Simulation summary

Si(100)-(2×1):H with one H per dimer atom, etch step (*Si)2(*SiH)Si(OCH3) + HF(g) → (*Si)2SiF(OCH3) + *SiH2 (HF breaking the Si-Si dimer bond), periodic slab with a lateral area of 1.18 nm² | rev-vdW-DF2//r2SCAN+rVV10 (remark: r2SCAN+rVV10 missed its lab check on barriers) | activation barrier (from the adsorbed state) 1.51 eV | transition-state energy (relative to the separated reactants) 1.05 eV | reverse barrier 2.40 eV
amorphous SiO2 with 4.1 OH/nm², reaction C2H2N3* + H* → triazole at a full inhibitor layer of 1,2,4-triazole (bound by triazole + OH* → C2H2N3* + H2O; 3.4 per nm²), lateral cell area: 1.45 nm² | HSE06-D3(BJ)//r2SCAN+rVV10 (remark: r2SCAN+rVV10 missed its lab check on layers' densities and losses; a lower path may exist; one patch of a glass that a learned potential made; the products lie above the transition state; the slab has a lower form) | activation barrier 0.98 eV
Si0.5Ge0.5(100)-(2×1), with one H on each dimer atom, reaction Si-H* + MoO2Cl2 → Si-MoO2Cl* + HCl (ligand exchange on a hydrogen-ended surface), 1.22 nm² cell | RPBE//r2SCAN+rVV10 (remark: not checked against measurements; one random arrangement of the alloy) | activation barrier (from the adsorbed state) 1.45 eV | transition-state energy (relative to the separated reactants) 1.87 eV | reverse barrier (from the adsorbed products) 0.75 eV | overall barrier (largest rise from any state to a later one, desorption included) 1.87 eV